Calculated properties

Calculations on AgSc2Mg in #225 with PET-OMat-S (machine-learned potential) yield a ΔE_f of -0.13 eV atom⁻¹.
With DFT (r2SCAN), we obtain for ZnSnS2 in #166 a ΔE_f of -0.49 eV atom⁻¹.
With DFT (r2SCAN), we obtain for Ti2HfS4Se2 in #164 (remark: doubtful: it includes the strain energy of another functional's geometry) a ΔE_f of -1.53 eV atom⁻¹.
With mBEEF, we obtain for Au4BP in #123 a ΔE_f of 0.43 eV atom⁻¹.
With DFT (PBEsol), we obtain for ordered CdSe0.5Te0.5 in #26 a ΔE_f of -0.46 eV atom⁻¹.
Calculations on ZrSiC2 in Cm with r2SCAN-L (remark: doubtful: it includes the strain energy of another functional's geometry) yield a ΔE_f of -0.14 eV atom⁻¹.
With DFT (LDA), we obtain for ordered Na1.75Li0.25Te in #215 (remark: doubtful: it includes the strain energy of another functional's geometry) a ΔE_f of -0.92 eV atom⁻¹.
Calculations on Al2Ga2P3Sb in #160 with DFT (LDA) yield a ΔE_f of -0.37 eV atom⁻¹.
With DFT (PBEsol), we obtain for InGa4AlNP5 in Cm a ΔE_f of -0.35 eV atom⁻¹.
Calculations on GeSn2Te3 in #164 with optB88-vdW yield a ΔE_f of -0.24 eV atom⁻¹.
With vdW-DF-cx, we obtain for Sr2CdCu in R3m a ΔE_f of -0.07 eV atom⁻¹.
With DFT (r2SCAN), we obtain for Sc2Zr2BiSb in I4mm a ΔE_f of -0.72 eV atom⁻¹.